Pt_3/θ-TaN(0001) with 1 ML NH occupying the next N sites, lowest flat-lying form / PBEsol (remark: an idealized termination) / shortest Pt-Pt bond length in the cluster: 2.35 Å / shortest distance to a surface H atom: 2.08 Å / Bader charge transfer from the cluster to the support (positive when the cluster loses electrons): -0.68 e / sum of the Hirshfeld spin moments of the cluster atoms: 2.4 Bohr magnetons / E_adh (vs. isolated cluster at its as-adsorbed geometry, positive if bound): 2.10 eV
α-cristobalite SiO2(101) with 4.9 single silanols per nm², reaction O-SnCl3* + H2O → O-SnCl2(OH)* + HCl (co-reactant's ligand exchange; following O-H* + SnCl4 → O-SnCl3* + HCl; the grafted Sn is bonded to one O of the surface), 1.63 nm² cell / HSE06-D3(BJ)//r2SCAN+rVV10 with a ωB97M-V cluster correction (remark: r2SCAN+rVV10 missed its lab check on barriers) / activation energy Ea measured from the adsorbed state: 1.10 eV / energy of the transition state with respect to the infinitely separated reactants: 0.08 eV / reverse barrier height measured from the adsorbed product state: 0.11 eV / overall barrier Eb (biggest climb from any state to a downstream state, up to and including desorption): 1.42 eV
unterminated a-Al2O3 slab, etch step *AlCl + HCl(g) → *AlCl-Cl + H (on 1 Cl) (HCl splitting its H-Cl bond; once the site has reacted with 1 HCl), at a site with one Al that starts bonded to O at 1.71, O at 1.79, O at 1.82 and Cl at 2.11 Å, 1.11 nm² cell / r2SCAN+rVV10 (remark: one patch of a glass that a learned potential made) / highest occupied level of the slab relative to the vacuum level before reaction: -7.49 eV / slab LUMO energy vs. vacuum before the reaction step: -3.10 eV / change Δp in the outward component of the cell's electric dipole moment from the starting surface to the activated complex: 0.11 e Å
(OH + H)/Ge(100)-(2×1) (one pair per dimer, all OH on one side of the row), I atom (bonded to Ge of the surface) of reacted SiH2I2 (split into H3IO2Si (with H2O2 from the slab, with no bond to the surface), H (on Ge) and I (on Ge)), coverage 0.78 per nm² / HSE06 ΔSCF on r2SCAN+rVV10 geometries (remark: not checked against measurements; other products may be lower) / ΔBE(I 3d5/2) vs. I bonded to Si in SiH2I2(g): -2.25 eV
zircon-type HfSiO4, P-for-Si substitution complexed with a P-for-Si substitution, charge -1, spin 1/2, about C1 symmetry, nucleus: O with 1 P at 1.72 Å and 2 Hf at 2.11 to 2.12 Å, 1.72 Å from the atom with the most spin, the lower in isotropic coupling's size of 2 such / HSE06 (remark: this charge is never the stable one) / isotropic ¹⁷O hyperfine constant A_iso: -45.6 MHz / electron–nuclear dipolar coupling constant T for ¹⁷O (A∥ = A_iso + 2T): -14.3 MHz / ¹⁷O quadrupole coupling constant: -3.82 MHz / quadrupole asymmetry parameter: 0.50 / ∫(ρ↑ − ρ↓) dV over the atom's Voronoi cell: 0.096 electrons / local s-channel spin population (PAW-sphere projection): 0.005 electrons
P-site-doped AlP (F-43m) with 3.8×10²⁰ Te atoms per cm³ (1.56% of that sublattice), periodic array of neutral dopants, at the undoped r2SCAN lattice, no spin-orbit coupling / TASK on r2SCAN geometries (remark: not checked against measurements) / v_doped/v_undoped (band velocity at the Fermi surface, supercell folding corrected): 1.02 / unfolded spectral weight at the Fermi wave vector kF: 90 % / proportion of the band's wavefunction weight on Te sites at E = EF: 1.8 % / projected weight of the undoped band on the atom to be replaced, at the Fermi surface: 0.8 %
gallium zinc oxide (amorphous, 1 Ga per 2 Zn), Zn atom (bonded to 5 O at 1.97 to 2.17 Å), defect-free, quenched sample 3 / r2SCAN with semicore states (remark: such values missed their lab check; a learned potential made the glass) / zinc-67 quadrupolar coupling C_Q: 30.1 MHz
fluorinated (-111) surface of monoclinic HfO2 with 18.3 fluorine atoms per square nanometer, one impact of a neutral 50 eV Ar atom, incident along the normal, aimed at a point 0.1 Å from the highest Hf atom, on a line that passes 0.54 Å from F 1.8 Å above the top and 0.10 Å from Hf at the top, slab at 0 K, depths below the host's highest atom, negative above it / r2SCAN molecular dynamics (remark: one trajectory, not a mean) / projectile depth d(t = 27.5 fs): -1.84 Å / projectile depth d(t = 38.2 fs): -1.54 Å / projectile depth d(t = 70.2 fs): -2.36 Å / projectile depth d(t = 100.7 fs): -3.44 Å / projectile depth d(t = 121.2 fs): -4.18 Å / projectile depth d(t = 152 fs): -5.32 Å
Pd2Si (space group P-62m), Zr migration by the vacancy mechanism, on Pd's site, paired with a vacancy of Pd / RPBE on r2SCAN geometries (remark: not checked against measurements; the whole cell distorts, so it may depend on the cell's size) / Eb(solute–vacancy), with Eb > 0 for attraction: 0.09 eV
rearranged form of bare C54-TiSi2(001), after adsorbing 15.3 F per nm², removal of one surface atom as TiF4(g), 1.57 nm² cell / rev-vdW-DF2//r2SCAN+rVV10 (remark: not checked against measurements; a rebuilt layer, which a real surface needn't reach; an upper bound) / minimum removal energy over the sites sampled, any ligands coming from the surface: 3.50 eV
borosilicate glass with an atomic ratio B:Si = 4:15 (modeled as Si30B8O72), one HF molecule, at one cell's bottleneck, in a ring of 6 Si, 1 B and 7 O atoms, centred 2.13 Å from the nearest atom of the undisturbed glass, closest contact H to O 1.59 Å / r2SCAN on r2SCAN+rVV10 geometries (remark: not checked against measurements; the glass is a bond-switching model; one of the path's saddles is unconfirmed, so the barrier may be too low) / permeation barrier (highest point on the lowest-barrier path through the glass, relative to the free gas): 0.12 eV / migration barrier from the lowest-energy site to the highest saddle point on the most favorable path through the glass: 0.57 eV
aqueous conversion of [TeO2(H3SiO4)(OH)3]²⁻ (octahedral, singlet, ligand bound by 1 O, protonated at O ×3) to [TeO(H2SiO4)(OH)4]²⁻ (octahedral, singlet, ligand bound by 1 O, protonated at O ×2), balanced by liquid water; ligand, in any protonation state: silicate / LC-ωPBE-D3(BJ)/SMD//B3LYP-D4 with no outer waters (remark: not checked against measurements) / standard Gibbs free energy change at 25 °C: 4.4 kJ/mol